Crystal & Symmetry & Functional & Result \\
\hline
Ca$_2$PtAl & R3m & r2SCAN+rVV10 & 3d-projected local density of states at the Fermi level per eV per calcium atom 0.43; 5d-projected local density of states at the Fermi level per eV per platinum atom 0.20; 3p-projected local density of states at the Fermi level per eV per aluminum atom 0.97 \\
LaPd$_4$As$_2$ & Cmmm & DFT-r2SCAN & lightness (L*) 75; colour parameter a* 3; b* value 0.00; CIELAB chroma C* 3 \\